First-principles data

r2SCAN+rVV10 predicts that S₄N₂ (P4₂nm, no. 102) has a density of 2.23 g/cm³, an energy above competing phases of 439 meV/atom and a cohesive energy of 3.23 eV/atom. When S4N2 (phase not stated) is measured, the density is 2.21 g/cm³.
PBEsol gives interstitial Be in Sc2GeN (P63/mmc) a binding energy of one added Be atom of -0.56 eV, a volume that one added Be atom takes up of 5.8 Å³ and a change of the cell's net moment with one Be atom added of 0.00 μB.